First-principles data

| compound | space group | system | functional | remark | ionization energy [eV] |
|---|---|---|---|---|---|
| PbSiGe2 | Pmn21 | (100) surface, 8.4 Å film | PBE | - | 4.60 |
| Sn5S7Se3 | Cm | sheet, 1 layer | PBE+D3(BJ) | doubtful | 6.18 |
| HfGeO4 (1 0 0) surface | I-4m2 | 3.8 Å thick | PBE | - | 7.62 |
| CuPt-ordered GaAlAs2 | R3m | (11-20) surface, 6.1 Å film | r2SCAN | - | 5.46 |
| anhydrite (CaSO4) | Cmcm | (001) surface, 7.0 Å film | r2SCAN | - | 7.49 |
| lead selenide (PbSe) | Cmcm | two-dimensional (2D) nanosheet, 2-layer | LDA | - | 4.57 |
| Ga2In3P2As3 (11-20) surface | R3m | 6.2 Å thick | HSE06 | - | 5.47 |
| P2Se3 | P21/c | two-dimensional (2D) nanosheet, 3-layer | PBE+D4 | - | 5.24 |